DFT results

| Crystal | Symmetry | System | Method | Result |
|---|---|---|---|---|
| Al1 Ni5 Pt6 | C2/m | - | GGA-PBEsol | average volume per atom 13.0 Å³/atom |
| hcp elemental silver | P6_3/mmc | Cu_Ag center, on 1 of 36 sublattice sites | r2SCAN meta-GGA | energy of substitution 0.43 eV |
| Sc4PtIn3 | P4/mmm | (110) surface, 9.1 Å film | BEEF-vdW | electron work function 3.89 eV |
| Co1 Cu1 Mn1 Ni1 | Pmmm | - | PBEsol+DMFT | max. long-lived d moment (PM state) 3.242 Bohr magnetons; maximum equal-time d-shell moment 3.470 Bohr magnetons |